gaseous Hf(EtCp), name: (ethylcyclopentadienyl)hafnium
functional: binary-encounter-Bethe (BEB) theory on Hartree-Fock orbitals with an ωB97M-V threshold
remark: not checked against measurements; its ionization threshold is unsure
total cross section for ionization by electron impact at 8 eV: 1.85 Å²
total cross section for ionization by electron impact at 10 eV: 3.61 Å²
total cross section for ionization by electron impact at 12 eV: 5.45 Å²

gaseous Ag(NH3), name: amminesilver
functional: binary-encounter-Bethe (BEB) theory on G0W0 levels//ωB97X-D3(BJ)
remark: not checked against measurements
total cross section for ionization by electron impact at 8 eV: 0.882 Å²
total cross section for ionization by electron impact at 10 eV: 1.52 Å²
total cross section for ionization by electron impact at 12 eV: 2.29 Å²
total cross section for ionization by electron impact at 15 eV: 3.71 Å²
total cross section for ionization by electron impact at 20 eV: 5.68 Å²
total cross section for ionization by electron impact at 30 eV: 8.20 Å²

gaseous TiCp(NH2)2, name: diamido(cyclopentadienyl)titanium
functional: binary-encounter-Bethe (BEB) theory on G0W0 levels//ωB97X-D3(BJ)
remark: not checked against measurements
total cross section for ionization by electron impact at 8 eV: 0.115 Å²
total cross section for ionization by electron impact at 10 eV: 0.829 Å²
total cross section for ionization by electron impact at 12 eV: 2.20 Å²
total cross section for ionization by electron impact at 15 eV: 4.81 Å²
total cross section for ionization by electron impact at 20 eV: 9.54 Å²
total cross section for ionization by electron impact at 30 eV: 16.1 Å²

gaseous HfH2F, name: fluorodihydridohafnium
functional: binary-encounter-Bethe (BEB) theory on G0W0 levels//ωB97X-D3(BJ)
remark: not checked against measurements; a structure keeps a stray imaginary mode
total cross section for ionization by electron impact at 8 eV: 0.0240 Å²
total cross section for ionization by electron impact at 10 eV: 0.296 Å²
total cross section for ionization by electron impact at 12 eV: 0.770 Å²
total cross section for ionization by electron impact at 15 eV: 1.86 Å²
total cross section for ionization by electron impact at 20 eV: 3.55 Å²
total cross section for ionization by electron impact at 30 eV: 5.51 Å²

gaseous Hf(NCO)2, name: bis(isocyanato)hafnium
functional: binary-encounter-Bethe (BEB) theory on G0W0 levels//ωB97X-D3(BJ)
remark: not checked against measurements
total cross section for ionization by electron impact at 8 eV: 0.162 Å²
total cross section for ionization by electron impact at 10 eV: 0.880 Å²
total cross section for ionization by electron impact at 12 eV: 1.62 Å²
total cross section for ionization by electron impact at 15 eV: 3.18 Å²
total cross section for ionization by electron impact at 20 eV: 5.94 Å²
total cross section for ionization by electron impact at 30 eV: 9.94 Å²

gaseous Zn(NEtMe)2, name: bis(ethylmethylamido)zinc
functional: binary-encounter-Bethe (BEB) theory on G0W0 levels//ωB97X-D3(BJ)
remark: not checked against measurements
total cross section for ionization by electron impact at 8 eV: 0.0740 Å²
total cross section for ionization by electron impact at 10 eV: 0.827 Å²
total cross section for ionization by electron impact at 12 eV: 1.66 Å²
total cross section for ionization by electron impact at 15 eV: 4.05 Å²
total cross section for ionization by electron impact at 20 eV: 9.41 Å²
total cross section for ionization by electron impact at 30 eV: 17.3 Å²

gaseous WF2(NH2), name: amidodifluorotungsten
functional: binary-encounter-Bethe (BEB) theory on G0W0 levels//ωB97X-D3(BJ)
remark: not checked against measurements; a ground state's spin is unsure
total cross section for ionization by electron impact at 8 eV: 0.107 Å²
total cross section for ionization by electron impact at 10 eV: 0.773 Å²
total cross section for ionization by electron impact at 12 eV: 1.45 Å²
total cross section for ionization by electron impact at 15 eV: 2.44 Å²
total cross section for ionization by electron impact at 20 eV: 4.46 Å²
total cross section for ionization by electron impact at 30 eV: 7.44 Å²

gaseous IrCp(CO)(CNMe), name: carbonyl(cyclopentadienyl)(methyl isocyanide)iridium
functional: binary-encounter-Bethe (BEB) theory on G0W0 levels//ωB97X-D3(BJ)
remark: not checked against measurements
total cross section for ionization by electron impact at 8 eV: 0.457 Å²
total cross section for ionization by electron impact at 10 eV: 1.80 Å²
total cross section for ionization by electron impact at 12 eV: 3.62 Å²
total cross section for ionization by electron impact at 15 eV: 6.81 Å²
total cross section for ionization by electron impact at 20 eV: 13.0 Å²
total cross section for ionization by electron impact at 30 eV: 21.8 Å²

gaseous Mo(NtBu)(NH2)2, name: diamido(tert-butylimido)molybdenum
functional: binary-encounter-Bethe (BEB) theory on G0W0 levels//ωB97X-D3(BJ)
remark: not checked against measurements; a ground state's spin is unsure
total cross section for ionization by electron impact at 8 eV: 0.708 Å²
total cross section for ionization by electron impact at 10 eV: 1.54 Å²
total cross section for ionization by electron impact at 12 eV: 3.01 Å²
total cross section for ionization by electron impact at 15 eV: 6.00 Å²
total cross section for ionization by electron impact at 20 eV: 11.8 Å²
total cross section for ionization by electron impact at 30 eV: 19.6 Å²

gaseous CoCp(C4H6), name: (butadiene)(cyclopentadienyl)cobalt
functional: binary-encounter-Bethe (BEB) theory on Hartree-Fock orbitals with an ωB97M-V threshold
remark: not checked against measurements; its ionization threshold is unsure
total cross section for ionization by electron impact at 8 eV: 0.287 Å²
total cross section for ionization by electron impact at 10 eV: 1.21 Å²
total cross section for ionization by electron impact at 12 eV: 2.61 Å²
total cross section for ionization by electron impact at 15 eV: 4.78 Å²
total cross section for ionization by electron impact at 20 eV: 9.01 Å²
total cross section for ionization by electron impact at 30 eV: 15.7 Å²